{"formula": "NaBaAs₂", "sg": "Pnma, no. 62", "xc": "r2SCAN+rVV10", "Im ε_inter at ħω = 3 eV": 11, "Im ε_inter at ħω = 5 eV": 7.7}
{"formula": "La₂NiSb₂", "sg": "P6₃/mmc, no. 194", "xc": "r2SCAN+rVV10", "R(450 nm) [%]": 38, "R(550 nm) [%]": 39, "R(633 nm) [%]": 45, "R(650 nm) [%]": 46}
{"formula": "Al2CO", "sg": "R-3m", "xc": "r2SCAN shifted to the HSE06 gap", "calculated excess of the optical onset over the energy gap [eV]": 2.22, "photon energy hν at the 10 per micron onset of direct absorption [eV]": 4.59, "589 nm absorption coefficient due to k-conserving transitions [per μm]": 0.29, "ideal solar cell efficiency η (thickness L = 0.5 μm, direct absorption) [%]": 6.3}
{"formula": "Na₆OCl₄", "sg": "R3̄c, no. 167", "xc": "r2SCAN + spin-orbit coupling", "spin splitting ΔEVB [meV]": 0.00, "valence-band spin-splitting constant [eV Å]": 0.00, "spin splitting of the conduction band [meV]": 0.00, "conduction band spin splitting parameter αc [eV Å]": 0.00}